Calculated properties

O vacancy in the vicinity of the a-SiO2/a-Al2O3 interface, z = 4.4 Å into a-Al2O3 (z = 0 at interface 1), bonding neighbors: 3 Al by TASK (remark: one site in one model; a metastable level in HSE06; includes a wider rearrangement of the stack; not converged with the cell's size; a lower structure may be missing; the same calculation in HSE06 missed its lab check) → thermodynamic charge-state transition energy (+2/+1) measured from the valence band top of amorphous Al2O3 3.50 eV